First-principles data

formula; space group; system; method; remark; result; expt.
Co5PdNi6 intermetallic; Cmmm, #65; neutral cobalt monovacancy (site 2 of 3), 36-atom cell, from the pure elements; r2SCAN+rVV10; doubtful: it includes the strain energy of another functional's geometry; E_f 1.88 eV; -
La4Pd2Sn5 intermetallic; C2/m, #12; (110)-oriented surface, 12.9 Å film; r²SCAN; -; calculated band-gap energy 0.00 eV; -
MoAl2; Cmcm; (001) surface, 9.2 Å film; HSE06; -; workfunction 4.14 eV; -
Cr3Si-type trimolybdenum silicide; -; strontium substitutional on molybdenum, 1 in 24; HSEsol; -; electronic density of states near the Fermi level (within about 0.4 eV) 0.395 states/eV per atom; -
Ti4InC2P; P-6m2; -; r2SCAN+D3(BJ)-ATM; -; electronic density of states near the Fermi level (within about 0.4 eV) 0.457 states/eV per atom; -
SnTe5; -; (100) film, about 11 Å thick, with Se for the outermost Te; HSEsol+SOC; -; electronic density of states near the Fermi level (within about 0.2 eV) 0.420 states/eV per atom; -
yttrium tetraboride; P4/mbm, #127; -; r²SCAN; -; "lattice parameter a 7.102 Å; lattice parameter c 4.018 Å; ρ_calc 4.330 g/cc; avg. NN distance rNN 1.904 Å; shortest interatomic distance 1.632 Å"; a = 7.09, c = 4.01 Å (tetragonal D1e), density = 4.36 g/cm³ (tetragonal, theoretical (X-ray) density)
Sr3Mg2 intermetallic; P4/mbm, #127; calcium substitutional on strontium (4-fold site), 1 in 18; PBEsol; -; electronic density of states near the Fermi level (within about 0.4 eV) 1.057 states/eV per atom; -
calcium palladium hydride Ca2PdH4; I4/mmm, #139; neutral calcium monovacancy, 35-atom cell, from the pure elements; OFR2; doubtful: it includes the strain energy of another functional's geometry; E_f 5.72 eV; -
Nb2CrFe3 intermetallic; R-3m, #166; -; RPA@PBEsol; doubtful: it includes the strain energy of another functional's geometry; ΔEf -0.06 eV/atom; -
sulfuric anhydride; P2_1/c, #14; bromine substitutional on oxygen (site 1 of 3), 1 in 24; HSE06+D3(BJ); -; "calculated E_LUMO − E_HOMO 2.341 eV; total spin moment per cell 1 μB; largest local spin magnetic moment μ_spin 0.204 μB"; -
YMn2GeSi (100); I4mm, #107; 3.9 Å film; PBEsol; -; workfunction 4.32 eV; -